Simulation summary

Within r²SCAN, ordered Cd0.5Hg0.5Ac2Ge in R-3m, No. 166 is found to have a ΔE_f of -0.53 eV/atom.
Within GGA-PBEsol, Sc4CdPb in P-6m2 (+3% uniaxial strain along [1-100], other dimensions held) is found to have a density of electronic states g(E) within roughly 0.2 eV on either side of the Fermi level of 1.369 states/eV per atom, an E_strain of 6.438 meV/atom and an applied uniaxial stress (σ > 0 for tension) of 3.220 GPa.